Simulation summary

crystal; space group; case; theory; remark; result
V2Pt3S3Se7; Cm, No. 8; -; r2SCAN+D3(BJ); -; mean spacing of the layers 5.740 Å
SrO2 (strontium peroxide); Immm, No. 71; (100) surface plane, 10.5 Å film; GW (G0W0 from r2SCAN); doubtful; calculated smallest direct gap 4.149 eV